Computed values

| compound | space group | system | theory | remark | result |
|---|---|---|---|---|---|
| Hf2WMo3N6 | P3m1, trigonal | -2.25% equibiaxial strain in (0001), other strain components zero | r2SCAN | - | average nearest-neighbor distance 2.170 Å; shortest W–neighbor distance in the first coordination shell 2.165 Å; first-shell W bond distance (max.) 2.168 Å |
| HfZr2CrF12 | R-3m | on the lattice of HfZr2MoF12 | PBEsol | - | average nearest-neighbor distance 2.017 Å; Cr-site bond length averaged over the 6 nearest neighbours 2.123 Å |
| TlAlSb2 | P-4m2, tetragonal | sheared by +3% between the [100] and [001] axes | PBEsol | - | average nearest-neighbor distance 2.724 Å; shortest Tl–neighbor distance in the first coordination shell 2.842 Å; first-shell Tl bond distance (max.) 2.867 Å |
| TaWTe4 | P-6m2 | - | rev-vdW-DF2 | - | average nearest-neighbor distance 2.771 Å; lattice parameter along the a axis 3.614 Å; c 14.05 Å; Te-site bond length averaged over the 3 nearest neighbours 2.771 Å |
| sodium yttrium fluoride | R-3m, rhombohedral | fixed NaScF4 cell | PBEsol | - | average nearest-neighbor distance 2.194 Å; Y-site bond length averaged over the 8 nearest neighbours 2.203 Å |
| OsAs2 | Pnnm | on the lattice of CoAs2 | PBE | - | average nearest-neighbor distance 2.339 Å; Os-site bond length averaged over the 6 nearest neighbours 2.394 Å |
| GdScO3 | P3m1 | on the lattice of LaScO3 | PBEsol | - | average nearest-neighbor distance 2.181 Å; Gd-site bond length averaged over the 7 nearest neighbours 2.406 Å |
| cadmium titanate | R3c, rhombohedral | fixed MnTiO3 cell | PBE | - | average nearest-neighbor distance 1.925 Å; Cd-site bond length averaged over the 6 nearest neighbours 2.317 Å |
| SrNi2As2 | I4/mmm, tetragonal | fixed SrCr2As2 cell | PBE | - | average nearest-neighbor distance 2.581 Å; Ni-site bond length averaged over the 8 nearest neighbours 2.579 Å |
| Re2MoO9 | P4/mmm, tetragonal | fixed W2MoO9 cell | PBE | - | average nearest-neighbor distance 1.903 Å; Re-site bond length averaged over the 6 nearest neighbours 1.909 Å |
| TiAlN2 | P-4m2, tetragonal | fixed GaAlN2 cell | PBEsol | - | average nearest-neighbor distance 1.909 Å; Ti-site bond length averaged over the 4 nearest neighbours 1.947 Å |
| SnSSe | P-3m1, trigonal | fixed WSSe cell | PBE+D3(BJ) | - | average nearest-neighbor distance 2.578 Å; Sn-site bond length averaged over the 6 nearest neighbours 2.763 Å |
| BaGa2H2 | P-3m1, trigonal | +3% uniaxial strain parallel to [0001] | r2SCAN | doubtful | average nearest-neighbor distance 1.883 Å |
| ordered PbS0.5Te0.5 | R-3m, rhombohedral | +1% equibiaxial strain in (11-20), other strain components zero | PBEsol | - | average nearest-neighbor distance 3.045 Å; shortest Te–neighbor distance in the first coordination shell 3.209 Å; first-shell Te bond distance (max.) 3.218 Å |
| Ta2Ti3Si | P63/mmc, hexagonal | fixed Ta2V3Si cell | PBEsol | - | average nearest-neighbor distance 2.560 Å; Ti-site bond length averaged over the 6 nearest neighbours 2.476 Å |
| CdMgSSe | P3m1, trigonal | +1.5% equibiaxial strain in (11-20), other strain components zero | PBE | - | average nearest-neighbor distance 2.588 Å; shortest Cd–neighbor distance in the first coordination shell 2.591 Å; first-shell Cd bond distance (max.) 2.658 Å |